Computed values

amorphous InGaZnO4, O atom (bonded to 2 In, 1 Ga and 1 Zn; 3.34 Å from the defect) at interstitial H (charge +1; as a hydroxyl; nearest metals Zn at 2.5 Å, Zn at 2.5 Å, In at 2.6 Å, In at 2.8 Å and In at 3.1 Å) | LAK on r2SCAN geometries (remark: such values missed their lab check; a learned potential made the glass; includes a lasting rearrangement of the glass) | quadrupole coupling C_Q of ¹⁷O 1.75 MHz